* InGa2Te3 [C2/m]: MPB, on r²SCAN with the gap of HSE06 minimum waveguide pitch (two guides, λ = 1550 nm) 1302 nm